DFT results

1. trigonal Tl2Zr2C in P-3m1: DFT-r2SCAN crystallographic density Dx 10.04 g/cm³, atomization energy per atom 5.14 eV atom⁻¹, electronic DOS g(EF) 0.345 per eV per atom
2. NaSrAlTeO6 in F-43m: DFT-r2SCAN crystallographic density Dx 5.39 g/cm³, signed distance to the hull of all other phases (positive above) 38 meV atom⁻¹, atomization energy per atom 4.86 eV atom⁻¹
3. monoclinic InCl3 in C2/m: r²SCAN+rVV10 crystallographic density Dx 3.49 g/cm³, signed distance to the hull of all other phases (positive above) -230 meV atom⁻¹, atomization energy per atom 3.11 eV atom⁻¹; vs expt.: density = 3.46 g/cm³ (298 K), cohesive energy = 2.92 eV per atom (heats of formation)
4. monoclinic Cd2Tl2O3 in P2_1/c: r²SCAN+rVV10 crystallographic density Dx 9.26 g/cm³, atomization energy per atom 3.17 eV atom⁻¹
5. Rb2HfI6 in Fm-3m: r²SCAN+rVV10 crystallographic density Dx 4.89 g/cm³, signed distance to the hull of all other phases (positive above) 8 meV atom⁻¹, atomization energy per atom 3.28 eV atom⁻¹
6. L10 AgAu in P4/mmm: DFT-r2SCAN crystallographic density Dx 14.57 g/cm³, signed distance to the hull of all other phases (positive above) -8 meV atom⁻¹, atomization energy per atom 3.21 eV atom⁻¹, electronic DOS g(EF) 0.26 per eV per atom
7. CaPtO3 in Cmcm: DFT-r2SCAN crystallographic density Dx 8.23 g/cm³, signed distance to the hull of all other phases (positive above) -16 meV atom⁻¹, atomization energy per atom 5.05 eV atom⁻¹
8. orthorhombic Pd4Ba5As4 in Immm: DFT-r2SCAN crystallographic density Dx 6.47 g/cm³, atomization energy per atom 3.99 eV atom⁻¹, electronic DOS g(EF) 0.242 per eV per atom
9. orthorhombic RhCaGe in Pnma: DFT-PBEsol crystallographic density Dx 6.46 g/cm³, electronic DOS g(EF) 0.49 per eV per atom
10. monoclinic Cu2TlICl2 in P2_1/m: r²SCAN+rVV10 crystallographic density Dx 5.98 g/cm³, signed distance to the hull of all other phases (positive above) -10 meV atom⁻¹, atomization energy per atom 3.14 eV atom⁻¹
11. SmPtP in P-6m2: DFT-r2SCAN crystallographic density Dx 10.52 g/cm³, signed distance to the hull of all other phases (positive above) -86 meV atom⁻¹, electronic DOS g(EF) 0.44 per eV per atom
12. hexagonal MoZrP in P-62m: DFT-r2SCAN crystallographic density Dx 7.57 g/cm³, signed distance to the hull of all other phases (positive above) -35 meV atom⁻¹, atomization energy per atom 5.98 eV atom⁻¹, electronic DOS g(EF) 0.38 per eV per atom